Computed values

Formula & Space group & System & Theory & Remark & Result \\
\hline
Al$_{3}$Ru$_{2}$ & I4/mmm & carbon interstitial, most favorable C site, 2 Al + 4 Ru coordination, μ_C = μ(diamond) & PBEsol on rescaled r2SCAN geometries & not checked against measurements & solution energy (without zero-point energy) 1.61 eV \\
cubic BAs & - & substitutional titanium on the boron site, q = -1, spin moment 2 μB, Ti relaxed off-site into an interstitial-vacancy-like configuration, defect density 1e20 cm⁻³, without phonon-carrier scattering & PBEsol (partly with r2SCAN force constants) + T-matrix and Boltzmann transport & the same calculation in r2SCAN missed its lab check on dopants that give free carriers; leaves out scattering by the defect's spin or reorientation; from a small supercell, whose images affect the defect strongly; sensitive to a small gap between the defect's levels & reduction of the lattice thermal conductivity at 300 K 93 %; added thermal resistivity at 300 K 10 m K/kW \\
sigma-5 (210)[001] symmetric tilt grain boundary in fcc Ir with In impurity & - & solute concentration at the boundary of 1 atom/0.83 nm² & RPBE & only its sign in r2SCAN was checked against measurements; the fracture surfaces are metastable & Rice-Wang change in the work of separation per solute atom (negative if embrittling) (solute at its most stable site on either fracture surface) -1.57 eV \\
isomerization of adsorbed cyclo[C(CH$_{3}$)(NCH$_{3}$)N(CH$_{3}$)Si] to adsorbed SiN(C(CH$_{3}$)(NCH$_{3}$))(CH$_{3}$) on the (111) facet of Ni & - & - & harmonic transition-state theory on r2SCAN+rVV10//rev-vdW-DF2 & the same calculation in rev-vdW-DF2 missed its lab check on barriers; the saddle has no imaginary mode on a rigid slab & log10 of the backward rate constant in s⁻¹ (300 °C) 7.0 \\